Crystal, System, Method, Remark, Mean Born effective charge of Sr along a [e], Mean Born effective charge of Sr along b [e], Mean Born effective charge of Sr along c [e], Mean Born effective charge of Hf along a [e], Mean Born effective charge of Hf along b [e], Mean Born effective charge of Hf along c [e]
Hf-doped SrTiO3 perovskite (1 Hf replacing Ti per 4 f.u.), "(001) epilayer with 0% biaxial strain, sp. gr. P1, pseudocubic a ≤ b", PBEsol on r2SCAN+rVV10 geometries, not checked against measurements; for one orientation of the dopants, 2.51, 2.52, 2.60, 6.38, 6.38, 6.48